{"compound": "amorphous In-Ga oxide (In:Ga = 2:1)", "system": "O atom (bonded to 3 In at 2.02 to 2.14 Å), defect-free, quenched sample 2", "method": "LAK on r²SCAN geometries", "remark": "such values missed their lab check; a learned potential made the glass", "quadrupole coupling C_Q of ¹⁷O [MHz]": 5.79}